DFT results

formula, symmetry, theory, remark, "energy of mixing ΔE_mix (reference states: Bi2Se3 and As2Se3, both in space group Pnma) [meV/atom]"
As3 Bi5 Se12, "Pm, No. 6", HSE, doubtful: the cell and its end members may not have kept one structure, 26.41